Calculated properties

Crystal & Space group & Theory & Remark & Energy of formation [eV per atom] \\
\hline
In$_{3}$Al$_{2}$P$_{4}$As & Imm2 & mBEEF & - & -0.47 \\
WMo$_{5}$N$_{3}$ & P3m1 & PET-OMAD-S (machine-learned potential) & - & -0.44 \\
ZrTiSe$_{4}$ & P2/m & SCAN & doubtful: it includes the strain energy of another functional's geometry & -1.38 \\
LiAg$_{2}$NiO$_{3}$ & P1 & PBE+U & - & -0.82 \\